loss of one F atom from adsorbed SiF4 to the Ru(0001) surface, leaving SiF3* and F*; RPBE//rev-vdW-DF2 (remark: DFT didn't follow the whole path; the reactant is unbound in this method, so this means little); reaction barrier measured from the adsorbed reactant 1.01 eV